## LaMg11Ag [C2/m], (001) surface, ending in MgAg over 2 Mg
DFT (r2SCAN) results
work function: 3.67 eV

## Hf₃Pd₄P₃ [Pnma], (101) slab, terminated by Pd (out of HfPd₂) over P, Hf, Pd, Pd, Pd and Hf
DFT (r2SCAN) results
work function: 4.40 eV

## CuAl2-type FeGe₂, (110) slab, terminated by 2 Ge over Ge
DFT (r2SCAN) results
work function: 4.77 eV

## MgIn₃ [Pm3̄m], (100) slab, terminated by MgIn over 2 In
DFT (r2SCAN) results
work function: 3.95 eV

## CoPd₃Cu₂ [P4/mmm], (001) slab, terminated by Cu over Pd and Co
DFT (r2SCAN) results
work function: 4.43 eV

## Sc4Zn2InGa [R-3m], (0001) surface, ending in half a plane of Zn over Sc
DFT (r2SCAN) results
work function: 3.67 eV

## ScZrTi2As2 [I4mm], (001) surface, ending in Zr over As
DFT (r2SCAN) results
work function: 2.90 eV

## Sc₂FeZnC [P4/mmm], (110) slab, terminated by half a plane of Sc over FeZnC
DFT (r2SCAN) results
work function: 2.83 eV

## NiRh2S4 [Fd-3m], (111) surface, ending in Rh over Ni
DFT (r2SCAN) results
work function: 4.43 eV

## NiPt [R3̄m], (101̄1) slab, terminated by half a plane of Ni over Pt
DFT (r2SCAN) results
work function: 5.02 eV

## NbFe4Ru [F-43m], (100) surface, ending in Nb over 2 Fe
DFT (r2SCAN) results
work function: 3.91 eV

## CaAuSb [P6₃mc], (0001) slab, terminated by half a plane of Ca over Au
DFT (r2SCAN) results
work function: 1.65 eV

## Sr₃EuRhO₆ [R3̄c], (022̄1) slab, terminated by O (out of SrEuO₂) over O, Sr₂Rh, O, O and SrEuO₂
DFT (r2SCAN) results
work function: 3.34 eV

## SmCoSi₂ [Cmcm], (001) slab, terminated by SmCoSi₂ over SmCoSi₂
DFT (r2SCAN) results
work function: 4.00 eV

## Sc₃S₄ [C2/m], (201) slab, terminated by S over Sc
DFT (r2SCAN) results
work function: 4.01 eV

## La5N4F [Immm], (013) surface, ending in half a plane of La over N, La and N
DFT (r2SCAN) results
work function: 2.53 eV

## LaRh₂Si₂N [I4/mmm], (101) slab, terminated by half a plane of La over Rh
DFT (r2SCAN) results
work function: 2.85 eV

## LaRuBN [P4/nmm], (001) slab, terminated by N over La
DFT (r2SCAN) results
work function: 2.07 eV

## GdMn4Al8 [I4/mmm], (100) surface, ending in Al over Al and 4 Mn
DFT (r2SCAN) results
work function: 4.37 eV

## Sc5MgCo4 [P4/mmm], (001) surface, ending in Mg over Sc
DFT (r2SCAN) results
work function: 3.31 eV

## A15 Nb₃Au, (110) slab, terminated by Au over Nb
DFT (r2SCAN) results
work function: 4.73 eV

## SrCaZnIn [F4̄3m], (111) slab, terminated by Ca over In
DFT (r2SCAN) results
work function: 2.74 eV

## ZrVSi [P4/nmm], (101) slab, terminated by Zr over Zr
DFT (r2SCAN) results
work function: 3.42 eV

## alpha-MnAs [P63/mmc], (10-10) surface, ending in As over 2 Mn
DFT (r2SCAN) results
work function: 4.86 eV

## ScHfAu₂Ga₂ [P6̄m2], (0001) slab, terminated by half a plane of Sc over Au
DFT (r2SCAN) results
work function: 2.66 eV

## V5SiC2 [I4/mcm], (101) surface, ending in half a plane of V over V and C
DFT (r2SCAN) results
work function: 3.63 eV

## SrLaZn₁₀ [Pmmm], (001) slab, terminated by Zn over 2 Zn
DFT (r2SCAN) results
work function: 4.11 eV

## Heusler Co₂NbSn, (100) slab, terminated by half a plane of Co over NbSn
DFT (r2SCAN) results
work function: 4.28 eV

## SrGaSn [P63/mmc], (0001) surface, ending in Sr over Sn
DFT (r2SCAN) results
work function: 3.08 eV

## TbIrGe₂ [Immm], (001) slab, terminated by half a plane of Tb over 2 Ge
DFT (r2SCAN) results
work function: 2.78 eV

## Y₅Pt₂Sb [I4/mcm], (001) slab, terminated by 2 Y over YPt₂
DFT (r2SCAN) results
work function: 2.99 eV

## tetragonal Sr₃Ru₂O₇, (001) slab, terminated by O over Sr
DFT (r2SCAN) results
work function: 2.17 eV